| crystal | space group | case | functional | remark | result |
|---|---|---|---|---|---|
| rhombohedral intermetallic MgCu2Zn4 | R-3m | (0001) slab, 12.4 Å film | HSE06 | doubtful: it includes the strain energy of another functional's geometry | surface energy 1.10 J/m2 |
| 1T-SiTe2 | - | Pb substitutional on Si (Pb_{Si}), 1 in 9 | rev-vdW-DF2 | - | density of states within about 0.4 eV of the Fermi level 0.510 states/eV per atom |
| hexagonal intermetallic PdNiSn | P-62m | (10-10) slab, 12.2 Å film | r2SCAN | - | work function 4.69 eV |
| tetragonal gold tin phosphide AuSn5P4 | I4/mmm | (110) slab, 11.1 Å film | PBEsol | - | work function 4.52 eV |
| triclinic barium strontium indium arsenide Ba2SrIn2As4 | P-1 | - | r2SCAN | - | lattice constant a 4.363 Å; lattice constant b 7.928 Å; lattice constant c 8.654 Å |
| trigonal intermetallic CoAuCuSn3 | P-3m1 | - | r2SCAN | - | lattice constant a 4.087 Å; lattice constant c 15.85 Å |
| Sr5Ca2 | C2/c | - | v2-sregTM | - | density of states within about 0.4 eV of the Fermi level 1.546 states/eV per atom |
| LaFe2Ga9 | P6/mmm | neutral Ga vacancy (10-fold site), 24-atom cell, from the pure elements | PBEsol | - | formation energy 1.60 eV |
| Sc4Au3Sn | R-3m | Al substituting for Sn, 1 in 4 | HSE06 | - | substitution energy 0.24 eV |
| BaY4In5 | P4/mmm | - | r2SCAN | - | lattice constant a 3.833 Å; lattice constant c 19.43 Å; density 6.206 g/cm³; mean distance to the nearest neighbour 3.292 Å; shortest distance between two atoms 3.232 Å |
| rhombohedral Sr3B2O6 | R-3c | Ga substitutional on B (Ga_{B}), 1 in 8 | r²SCAN+D3(BJ)-ATM | - | substitution energy 3.28 eV |
| β-NaN3 | - | (10-10) slab, 8.4 Å film | rev-vdW-DF2 | - | theoretical smallest direct gap 1.478 eV |
| AgSn4 | C2/m | neutral Sn vacancy, 30-atom cell | SCAN+rVV10 | - | density of states within about 0.4 eV of the Fermi level 0.419 states/eV per atom |
| monoclinic intermetallic Ag5Sn | C2/m | - | r²SCAN+SOC | - | density of states within about 0.2 eV of the Fermi level 0.236 states/eV per atom |
| monoclinic lithium aluminum gallium oxide Li3AlGa2O6 | Cm | neutral O monovacancy (V_{O}) (site 3 of 4), 36-atom cell | GW (G0W0@HSE06) | - | theoretical widest gap near the Fermi level 4.127 eV; theoretical gap between filled and empty levels 4.127 eV |
| tetragonal intermetallic MgPt2Al | I4/mmm | (100) slab, 4.1 Å film | r²SCAN+rVV10 | doubtful | density of states within about 0.2 eV of the Fermi level 0.482 states/eV per atom |